Computed values

ordered W0.75Mo0.25S0.5Se1.5 (Pm, no. 6) (+1.5% uniaxial strain along [010]) was studied in PBE+D3(BJ), where its d_max from W to its first coordination shell equals 2.545 angstrom and its average Poisson strain equals -0.262 %. ordered Ga2.5Al0.5NP2 (Cm, no. 8) (-2% uniaxial strain along [010]) was studied in GGA-PBEsol (remark: doubtful: the gap is so narrow that the bands may be crossed or inverted), where its computed bandgap equals 0.14 eV.